First-principles data

[rev-vdW-DF2] CH₃O(ads) on O-precovered Mo(110) with an O areal density of 8.0 × 10^14 cm⁻², cell cross-section 1.12 nm^2 (remark: this method missed its lab check on clean surfaces): reaction energy to form it from the gases CH₄, H₂O and H₂ = -0.55 eV, coverage-induced change in adsorption energy from the clean surface (positive if weaker) = -0.01 eV
[CCSD(T)//ωB97X-D3(BJ)] electron-impact fragmentation of HfF₄(OH₂) gas into the cation HfF₃(OH₂)⁺ and the atomic anion F⁻ (remark: not checked against measurements): Eth (thermochemical, 0 K) = 9.84 eV